An O atom (neighbours Ga at 1.84 Å (which has 4 O), Ga at 1.84 Å (4 O), In at 2.18 Å (5 O)) in InGaZnO₄ (amorphous, low density, 4.75 g/cm³) (quenched sample no. 2, free of defects, convolved with a 1 eV broadening function, energies calibrated on the observed peak of ZnO) was studied in r2SCAN with half a core hole (remark: not checked against measurements; a learned potential made the glass), where its O K-edge σ_abs at peak 1 of 2 equals 1.06 Mb and its O K-edge absorption cross section at the 2nd of 2 peaks equals 0.84 Mb.